monoclinic ordered Ta0.4Nb0.6Ru (P2/m) by r²SCAN → lattice parameter along the a axis 6.925 Å, b lattice parameter 3.075 Å, lattice constant c 7.455 Å